Calculated properties

1. substitutional nitrogen impurity (N_O) in amorphous In-Ga-Zn-O of composition In:Ga:Zn = 3:1:1, fourfold O site in the pristine host, with Ga at 2.00 Å and In at 2.19, 2.32 and 2.34 Å: HISS (remark: a learned potential made the glass; not checked against measurements, and a related check on crystals missed; a single hole may be bound too weakly; one site in one model) (1+/0) charge transition level below the CBM 1.10 eV, (0/1−) charge transition level below the CBM 1.16 eV, (1+/0) charge transition level above the VBM 2.20 eV, (0/1−) charge transition level above the VBM 2.14 eV
2. aqueous-phase water attack on the phosphosilicate glass (PSG) model cluster Si(OH)3-OPO(OH)2 with rupture of the Si–O bond, 3 additional explicit water molecules, pure water, associative mechanism: ωB97M-V/C-PCM//B3LYP-D4 (remark: this method missed its lab check; in ωB97M-V/SMD it lies below a neighboring minimum, so is no barrier from that side) ΔG_TS1 relative to the sum of the isolated reactants (Si–O bond making, T = 25 °C) 9.6 kJ mol⁻¹
3. diamond cubic Si in Fd-3m, Sb on Si's site next to a vacancy of Si, net spin 0 μB at charge +1 and 1 μB at charge 0: DD-r2SCAN (remark: the spin is unsure) configuration coordinate displacement ΔQ for the +1/0 transition 1.51 amu^½ Å, largest atom displacement on changing charge state, +1/0 0.16 angstrom
4. aqueous conversion of [MoO2(C3H3O4)2(H2O)] (distorted octahedral, singlet, ligand bound by 3 carboxyl O, protonated at carboxyl O ×2) to [MoO2(C3H3O4)2] (octahedral, singlet, ligand bound by 4 carboxyl O, protonated at carboxyl O ×2), balanced by liquid water; ligand, in any protonation state: malonate: LC-ωPBE-D3(BJ)/SMD//B3LYP-D4 with no outer waters (remark: not checked against measurements) ΔG⦵ at 25 °C -8.8 kJ mol⁻¹
5. the gas-phase dissociation GaMe2Br → GaMeBr + CH3: PBE0-D3(BJ)//ωB97X-D3(BJ) (remark: not checked against measurements) bond cleavage energy at 0 K 3.06 eV
6. Ba-doped monoclinic HfO2 (P21/c) with Ba on 3.12% of cation sites and charge-compensating vacancies on 1.56% of O sites, coherent with the (111) plane of the polar phase at +3% biaxial strain, in its own most stable orientation, one SQS supercell (Hf31BaO63): DFT (PBEsol) (remark: not checked against measurements) tr(ε^S)/3 (static, relative) 19.7, zero-frequency out-of-plane permittivity, strain-clamped, with long axis roughly 55° and twofold axis roughly 55° from the film normal and the normal in the obtuse monoclinic angle 20.3, ⟨ε∞⟩ 5.06, smallest principal value of εr^S (static) 16.0, middle principal static relative permittivity at fixed strain 20.7, ε_max^S (static, largest principal value) 22.3
7. SiH3(NiPr2) adsorbed on a bare NiAl(110) slab, adsorbed as the whole molecule, 1.08 per square nanometre: r2SCAN+rVV10 (remark: partly dissociated, with a bond stretched by over 18%) Bader charge on the adsorbate (net, positive for electron loss) -0.20 e, work function change upon adsorption -1.07 eV
8. 3C-SiC (F-43m) with N on 3.12% of the Si sites (1.5×10²¹ cm⁻³), periodic array of neutral dopants, at the undoped r2SCAN lattice, site symmetry 3m, no spin-orbit coupling: r2SCAN meta-GGA (remark: not checked against measurements; the valence band edge is ill-defined) calculated mean energy of the minority-spin in-gap impurity band above the valence band maximum 0.37 eV, calculated onset of the impurity band in the gap (minority spin, VBM set to zero) 0.07 eV, calculated top of the minority-spin in-gap impurity band relative to the VBM 0.58 eV, band filling of the minority-spin impurity states in the gap 100 %, percentage nitrogen character of the dopant-induced in-gap band in the minority spin channel 22 %, weight of the minority-spin in-gap impurity band on the neighbors of N 25 %
9. dissociative electron attachment to gas-phase MoSF yielding MoS⁻ + F: r2SCAN-D4//ωB97X-D3(BJ) (remark: not checked against measurements) thermochemical threshold at 0 K 4.08 eV
10. aqueous [Ga(C2H2O2S)(H2O)4]⁺ ion, octahedral, singlet, ligand bound by 1 carboxyl O and 1 thiol S; ligand, in any protonation state: thioglycolate: B3LYP-D4/C-PCM with 12 explicit outer waters mean Ga–O_carboxyl distance 1.981 angstrom, mean bond length from Ga to the ligand's thiol S 2.350 Å, mean Ga–O(aqua) distance 2.034 angstrom, no. of H-bonds donated to outer H₂O 8, count of accepted hydrogen bonds from outer-sphere water 4
11. aqueous half-reaction [Au(OH)3(H2O)] + 2 H⁺ + 2 e⁻ ⇌ [Au(OH)(H2O)] + 2 H2O: ωB97M-V/SMD//B3LYP-D4 with 12 explicit outer waters (remark: the method's mean absolute error on like measurements is 0.19 V) standard reduction potential on the SHE scale 1.25 V
12. polar orthorhombic (Pca21) ZrO2 with Ca on 3.12% of the cation sites and compensating vacancies on 1.56% of the O sites, biaxially strained (-1%) (111) film, single Zr31CaO63 SQS, coherent polarization reversal through the tetragonal structure: r2SCAN+rVV10 (remark: not checked against measurements) ΔEsw (switching barrier) 34.7 meV per formula unit, E_reversed − E_initial (dopants fixed in place) 17.3 meV per formula unit, spontaneous polarization Ps (half the switched charge along c) 50.4 μC/cm2, out-of-plane spontaneous polarisation 29.7 μC/cm2